* amorphous B23.4Mg7.8Al7.4Si2.5O58.9: r2SCAN with HSE06's shift (remark: a learned potential made the glass) theoretical E_Tauc 7.026 eV, optical constant n at 633 nm 1.553
* amorphous Ta21.6Al8.2Ga1.6O68.7: r2SCAN with HSE06's shift (remark: a learned potential made the glass) theoretical E_Tauc 4.769 eV, optical constant n at 633 nm 1.964
* amorphous Zr17.2Al14Ta3.9O65: r2SCAN with HSE06's shift (remark: a learned potential made the glass) theoretical E_Tauc 5.193 eV, optical constant n at 633 nm 2.004
* amorphous germanium-antimony-tellurium-selenium (31 at.% Ge, 23 at.% Sb, 24 at.% Te and 22 at.% Se): r2SCAN with HSE06's shift (remark: a learned potential made the glass; this method failed a lab check: Tauc gap, between like materials) theoretical E_Tauc 0.556 eV